DFT results

| compound | case | theory | remark | leading-edge position of the O K-edge XAS at σ_abs = 0.25 Mb [eV] | intensity-weighted mean energy of the O K-edge absorption (528–548 eV) [eV] | O K-edge XAS peak position (1st of 3 peaks) [eV] | absorption peak position E_peak at the O K edge (peak 2 of 3) [eV] | O K-edge XAS peak energy E_peak (3rd of 3) [eV] |
|---|---|---|---|---|---|---|---|---|
| amorphous InGaZnO4 of low density (4.75 g/cm³) | O atom (neighbours In at 2.07 Å (which has 5 O), In at 2.12 Å (5 O), In at 2.16 Å (5 O)), defect-free, quenched sample 8, 1 eV broadening, energy scale calibrated to ZnO's measured peak | r2SCAN with a full core hole | such values missed their lab check; a learned potential made the glass | 531.35 | 538.16 | 532.8 | 535.6 | 538.7 |